compound, space group, case, method, remark, result
wurtzite GaN, P63mc, "Rh on Ga's site, charge 0, spin 1, about C3v symmetry, nucleus: N with 3 Ga at 1.92 to 1.95 Å and 1 Rh at 2.07 Å, 2.07 Å from the atom with the most spin, mean of 3 alike", PBEsol on HSE06 geometries, -, a_iso(¹⁴N) 10.4 MHz; dipolar hyperfine coupling T of ¹⁴N (A∥ = A_iso + 2T) 3.34 MHz; quadrupolar coupling constant C_Q for nitrogen-14 0.52 MHz; Voronoi spin population of the atom 0.194 electrons
wurtzite aluminum nitride, P6₃mc, "Ti-for-Al substitution next to the H interstitial, charge +1, spin 1/2, about Cs symmetry, nucleus: N with 3 Al at 1.88 to 1.89 Å and 1 Ti at 2.07 Å, 2.07 Å from the atom with the most spin", DD-PBE0 on HSE06 geometries, this charge is never the stable one, a_iso(¹⁴N) -3.09 MHz; dipolar hyperfine coupling T of ¹⁴N (A∥ = A_iso + 2T) 1.47 MHz; quadrupolar coupling constant C_Q for nitrogen-14 0.25 MHz; Voronoi spin population of the atom 0.029 electrons
BN (boron nitride), F4̄3m, "B-site vacancy next to the H interstitial, charge 0, spin 1, about C3v symmetry, nucleus: N with 3 B at 1.51 to 1.53 Å, with the most spin, mean of 3 alike", PBEsol on HSE06 geometries, -, a_iso(¹⁴N) 14.7 MHz; dipolar hyperfine coupling T of ¹⁴N (A∥ = A_iso + 2T) 11.6 MHz; quadrupolar coupling constant C_Q for nitrogen-14 1.07 MHz; Voronoi spin population of the atom 0.438 electrons
beta-silicon nitride, -, "Bi-for-Si substitution, charge -2, spin 1/2, about Cs symmetry, nucleus: N with 2 Si at 1.66 to 1.67 Å and 1 Bi at 2.39 Å, 2.39 Å from the atom with the most spin, mean of 2 alike", HSE06, -, a_iso(¹⁴N) 27.1 MHz; dipolar hyperfine coupling T of ¹⁴N (A∥ = A_iso + 2T) 4.28 MHz; quadrupolar coupling constant C_Q for nitrogen-14 -1.92 MHz; asymmetry of the EFG tensor 0.41; Voronoi spin population of the atom 0.097 electrons; atomic s spin population ρ_s (PAW sphere) 0.009 electrons